Simulation summary

When MgPdAu2 (I-4m2) is calculated with DFT (r2SCAN), the permittivity at 633 nm (ε1) is -8.4 and the permittivity at 633 nm (ε2) is 14.

When SrZnGaAl2 (I4mm) is calculated with DFT (r2SCAN), the permittivity at 633 nm (ε1) is 12 and the permittivity at 633 nm (ε2) is 28.

When Hf2V3W (R-3m) is calculated with DFT (r2SCAN), the permittivity at 633 nm (ε1) is 8.7 and the permittivity at 633 nm (ε2) is 33.

When HfZrMoZn (P4mm) is calculated with DFT (r2SCAN), the permittivity at 633 nm (ε1) is 4.8 and the permittivity at 633 nm (ε2) is 18.